monoclinic Mg8In3 (100) in C2/m, no. 12 (4.8 Å thick film) was studied in r2SCAN meta-GGA (remark: doubtful), where its density of states within about 0.2 eV of the Fermi energy equals 0.431 states/eV per atom. Within PET-OMat-S (machine-learned potential), orthorhombic Mn2Co3PtNi2 in Cmmm, no. 65 is found to have a Debye characteristic temperature from elastic data of 390.1 K. Within SevenNet-0 (machine-learned potential), Sr4InAu3N4 in I4mm is found to have a highest Γ-point phonon frequency of the simulation cell of 520.4 cm⁻¹. Cd2Zn2S3Se in R3m was studied in HSE06 hybrid DFT, where its V/N equals 23.5 Å³/atom. cubic Sr2InSn in Fm-3m, no. 225 was studied in DFT (PBEsol), where its V/N equals 31.8 Å³/atom. Antimony at the bismuth position in monoclinic Bi2MnNiO6 in P2_1/c, no. 14 (1 out of 8) was studied in PBEsol+U, where its net spin magnetic moment per cell equals 20 μB and its maximum local spin moment equals 3.194 μB. Germanium at the nitrogen position (site 5 of 7) in rhombohedral In6AlN7 in R3m, no. 160 (Ge doping level: 3.57%) was studied in HSE06 hybrid DFT (remark: doubtful: the moment doesn't fit the electron count, so bands are partly filled on this k-mesh), where its calculated E_LUMO − E_HOMO equals 0.000 eV, its net spin magnetic moment per cell equals 1.247 μB and its maximum local spin moment equals 0.338 μB. A neutral O vacancy (site 3 of 6) in LiH3Se2O6 in Pc (48-atom cell, from the pure elements) was studied in DFT (PBEsol), where its E_form equals 2.37 eV. Within v2-sregTM, orthorhombic In2BPAs2 in Imm2, no. 44 is found to have a density of states within about 0.2 eV of the Fermi energy of 0.044 states/eV per atom. Titanium at the vanadium position (8-fold site) in tetragonal V5B2C in I4/mcm, no. 140 (Ti doping level: 5%) was studied in rMS-RPBEl, where its density of states within about 0.4 eV of the Fermi energy equals 0.498 states/eV per atom. Within PET-OMat-S (machine-learned potential), hexagonal Ta2MoN3 (11-20) in P-6m2, no. 187 (4.4 Å thick film) is found to have a surface energy of 2.26 J m-2. Within DFT (PBEsol), monoclinic LiCrGe2O6 (001) in C2/c, no. 15 (10.2 Å thick film) is found to have a CBM depth below vacuum of 5.17 eV. The (101) surface of ZrGeO4 in I41/a (13.3 Å film) was studied in r2SCAN meta-GGA, where its CBM depth below vacuum equals 2.37 eV. Within HSE06 hybrid DFT, Fe2Al in I41/amd is found to have a magnetization M of 1.81 μ_B/atom. monoclinic Ti2Nb2C3 (001) in C2/m, no. 12 (10.5 Å thick film) was studied in DFT (PBEsol), where its electron work function equals 3.47 eV. Rubidium at the barium position in orthorhombic BaCu3O4 in Cmmm, no. 65 (1 out of 4) was studied in r2SCAN meta-GGA, where its net spin magnetic moment per cell equals 3 μB and its maximum local spin moment equals 0.524 μB. Within DFT (PBEsol), hexagonal HfCuZn (10-10) in P-62m, no. 189 (5.8 Å thick film) is found to have an electron work function of 3.90 eV. cubic W3Ni2N in P4_132, no. 213 was studied in SCAN+rVV10, where its density of states within about 0.4 eV of the Fermi energy equals 0.545 states/eV per atom. Cu substituting for Hf (6-fold site) in Hf3Si2 in P4/mbm (1 in 18) was studied in HSE06 hybrid DFT, where its density of states within about 0.4 eV of the Fermi energy equals 0.433 states/eV per atom. tetragonal Cd4FeOSe4 (100) in I-4, no. 82 (18.1 Å thick film) was studied in v2-sregTM, where its magnetization M equals 0.40 μ_B/atom. Within HSE06@PBE, monoclinic KAuCl4 (potassium gold(III) chloride) in P2_1/c, no. 14 is found to have a calculated E_LUMO − E_HOMO of 2.749 eV. Co substituting for Cu in LuCuAs2 in P4/nmm (1 in 8) was studied in PBEsol+DMFT, where its maximum dynamically screened moment of a d shell in the paramagnetic state equals 1.658 μB and its largest instantaneous d-shell magnetic moment equals 1.879 μB. Al substituting for Ga in Ti2GaC in R3m (25% Al) was studied in r2SCAN meta-GGA, where its unit-cell edge length a equals 3.057 Å, its cell length c equals 20.31 Å, its ⟨dNN⟩ (dopant site, 13-fold coordination) equals 2.991 Å and its relative change in volume per atom equals 0.418 %. Neutral selenium on the sulfur site (site 1 of 2) in trigonal TiSn4S2Se8 in P3m1, no. 156 (supercell size: 60 atoms) was studied in HSE06+D3(BJ) (remark: doubtful: the cells may differ in a second way, such as a distortion that only some of them made, so their differences needn't come from the stated change), where its calculated max. energy gap near EF equals 0.828 eV and its calculated E_LUMO − E_HOMO equals 0.828 eV.